First-principles data

1. Zn-Pb-Bi compound ZnPbBi2 (No. 122): r2SCAN lowest optical phonon at the zone centre (negative if imaginary) 23.91 cm⁻¹
2. Ag2BeGeTe3Se (No. 1), under biaxial strain of +1.5% in the (001) plane: r2SCAN lowest optical phonon at the zone centre (negative if imaginary) 28.73 cm⁻¹
3. BiBaSbO6 (No. 149): MACE-MPA-0 (machine-learned potential) lowest optical phonon at the zone centre (negative if imaginary) 78.64 cm⁻¹
4. tungsten molybdenum vanadium carbide WMo2VC4 (No. 25): SevenNet-l3i5 (machine-learned potential) lowest optical phonon at the zone centre (negative if imaginary) 120.9 cm⁻¹
5. Pb5S3Se2 (R-3m), -4.5% uniaxial strain along [0001]: SevenNet-l3i5 (machine-learned potential) lowest optical phonon at the zone centre (negative if imaginary) 12.97 cm⁻¹
6. HgCd3STe3 (No. 156), -1% axial strain in the [11-20] direction: Stillinger-Weber (force field) lowest optical phonon at the zone centre (negative if imaginary) 33.70 cm⁻¹
7. Al5AsSb4 (No. 160): PET-MAD-S 1.6 (machine-learned potential) lowest optical phonon at the zone centre (negative if imaginary) 38.82 cm⁻¹, mean lattice thermal conductivity at 300 K 30.98 W/(m K), lattice thermal conductivity across the c axis at 300 K 33.99 W/(m K), mean lattice thermal conductivity at 300 K with a single isotope of each element 31.60 W/(m K)
8. magnesium mercury zinc telluride MgHgZn2Te4 (No. 82): r2SCAN lowest optical phonon at the zone centre (negative if imaginary) 38.00 cm⁻¹, mean lattice thermal conductivity at 300 K 2.488 W/(m K), lattice thermal conductivity across the c axis at 300 K 2.608 W/(m K), lattice thermal conductivity along the c axis at 300 K 2.248 W/(m K), mean lattice thermal conductivity at 300 K with a single isotope of each element 2.522 W/(m K)